Simulation summary

We ran r2SCAN meta-GGA on Re₂SSeTe₂ in P3m1, trigonal and found that its density of states within about 0.2 eV of the Fermi energy is 0.858 states/eV per atom.
We ran OFR2 on SrNiS₃ in P6₃/mmc, hexagonal and found that its atomic volume is 19.6 Å³ per atom.